Calculated properties

r2SCAN+rVV10 run on Ti2MnSe6 [C2/m], In substituting for Ti, 1 in 6 finished: lattice constant a = 13.54 Å, lattice constant b = 3.589 Å, lattice constant c = 8.670 Å, mean distance from the doped site to its 6 nearest neighbours = 2.701 Å, change in volume per atom = 1.982 %
r2SCAN+rVV10 run on Ag17Cu3 [P1], Cd substituting for Ag (site 13 of 17), 1 in 34 finished: density of states within about 0.4 eV of the Fermi level = 0.244 states/eV per atom
HISS run on (101)-oriented PbCaBa surface [P4/nmm, #129], 8.9-Å-thick slab (remark: doubtful: the gap is so narrow that the bands may be crossed or inverted) finished: calculated smallest direct gap = 0.305 eV
r2SCAN+D3(BJ) run on (10-10)-oriented Y3Sb2S surface [P-3m1, #164], 14.4-Å-thick slab finished: surface energy = 1.58 J/m2